{"compound": "AgSbS2 (silver antimony sulfide)", "space_group": "No. 62", "system": "P-on-Sb substitution, on 1 of 8 sublattice sites", "method": "DFT (PBEsol)", "substitution energy [eV]": 0.44}
{"compound": "InAl7P2As6", "space_group": "No. 6", "system": "Cd-on-Al substitution (site 6 of 7), on 1 of 14 sublattice sites", "method": "DFT (PBEsol)", "substitution energy [eV]": 1.55}
{"compound": "ZrTaC2", "space_group": "No. 166", "system": "vanadium-on-Zr substitution, on 1 of 8 sublattice sites", "method": "PET-OMat-S (machine-learned potential)", "substitution energy [eV]": 1.67}
{"compound": "GeS2", "space_group": "P42/nmc", "system": "V substituting for Ge, 1 in 8", "method": "SevenNet-l3i5+D3(BJ) (machine-learned potential)", "substitution energy [eV]": -0.61}
{"compound": "ZnBr2 (zinc bromide)", "space_group": "No. 122", "system": "Ga-on-Zn substitution, on 1 of 10 sublattice sites", "method": "DFT (PBEsol)", "substitution energy [eV]": 1.30}
{"compound": "CaZn4Ge3", "space_group": "No. 123", "system": "Ga-on-Ge substitution (5-fold site), on 1 of 12 sublattice sites", "method": "HSE06 hybrid DFT", "substitution energy [eV]": -0.25}
{"compound": "NbSeO5", "space_group": "No. 1", "system": "Bi-on-Nb substitution (6-fold site), on 1 of 4 sublattice sites", "method": "r2SCAN meta-GGA", "substitution energy [eV]": 7.46}
{"compound": "K3ZnF6", "space_group": "No. 87", "system": "Sr-on-K substitution (8-fold site), on 1 of 9 sublattice sites", "method": "r2SCAN+D3(BJ)-ATM+SOC", "substitution energy [eV]": -5.89}